Simulation summary

Compound & Space group & expt. & Method & Remark & Energy of formation [eV per atom] \\
\hline
CGeSi$_{14}$ & No. 111 & - & PBEsol & - & 0.1 \\
Ta2Nb3CN4 & Cm & - & r2SCAN+rVV10 & doubtful: it includes the strain energy of another functional's geometry & -1.2 \\
MgPbZn$_3$S$_5$ & No. 160 & - & PW91 & - & -0.8 \\
ordered Cd$_{0.25}$Hg$_{0.25}$Mg$_{0.5}$Se & No. 25 & - & PET-OMAD-S (machine-learned potential) & - & -0.8 \\
Co$_2$NiCu & No. 160 & - & MACE-MPA-0 (machine-learned potential) & - & 0.0 \\
wurtzite aluminium antimonide & - & AlSb (F-43m): formation enthalpy -50.4 kJ/mol, or -0.261 eV/atom (298 K) & PBEsol & - & -0.1 \\
Zn₆SeSTe₄ & P3 & - & PBE & doubtful: it includes the strain energy of another functional's geometry & -0.5 \\
AuAgIn$_8$ & No. 21 & - & PBEsol & - & 0.0 \\
Si$_2$GeO$_6$ & No. 5 & - & PBEsol & doubtful: it includes the strain energy of another functional's geometry & -2.5 \\
MoNbSe$_4$ & No. 187 & - & PET-OMAD-S (machine-learned potential) & doubtful: it includes the strain energy of another functional's geometry & -0.8 \\
InGaAlN3 & Imm2 & - & MACE-MPA-0 (machine-learned potential) & - & -0.2 \\
ZrSn2PtSe8 & C2/m & - & r2SCAN & - & -0.7 \\
ScTaCd$_2$As$_2$ & No. 22 & - & PET-OMAD-S (machine-learned potential) & - & -0.1 \\
LaB4 & P4/mbm & - & LDA & - & -0.6 \\
CdMnSeTe & No. 166 & - & PBE & doubtful: it relaxed to a cell whose proportions differ from the given one's by over 8% & -0.4 \\
ordered Ta$_{0.25}$Nb$_{0.75}$S$_2$ & No. 10 & - & PW91 & doubtful: it includes the strain energy of another functional's geometry & -0.9 \\